Within optB88-vdW//rev-vdW-DF2, the NH2* + O* → NH* + OH* reaction on the θ phase of CuAl2, (101) surface, Al/Cu-terminated (remark: the same calculation in rev-vdW-DF2 missed its lab check) is found to have an activation barrier from the separately adsorbed reactants of 1.36 eV.